According to PBEsol, a two-dimensional structure of InSe (indium(II) selenide) (uniaxial ε = +2% along the shortest lattice translation) has a calculated minimum direct band gap of 1.920 eV.
According to PBE0@PBE, InAlPAs (P3m1) (-1% biaxial strain in the (0001) plane) has a calculated minimum direct band gap of 2.654 eV.
At the HSE06@PBE level, RbNaHI (#99) (uniaxial [001] strain of +2%, laterally clamped) shows a calculated minimum direct band gap of 4.582 eV.
At the HSE06@PBE level, Na2Sb2TeSe3 (Pm) (-1% biaxial strain in the (001) plane) shows a calculated minimum direct band gap of 1.547 eV.